## anti-CdI2-type Ti2O, arsenic replacing titanium (As_Ti), substituted fraction x = 1/18
PBEsol+DMFT results
highest long-lived on-site d-electron moment in the paramagnetic (PM) phase: 0.168 Bohr magnetons
largest equal-time local magnetic moment of any d shell: 1.583 Bohr magnetons

## glaserite-type Rb3NaRu2O8, neutral native rubidium interstitial (Rb_i), supercell of 28 atoms
PBEsol+DMFT results
highest long-lived on-site d-electron moment in the paramagnetic (PM) phase: 1.444 Bohr magnetons
largest equal-time local magnetic moment of any d shell: 2.059 Bohr magnetons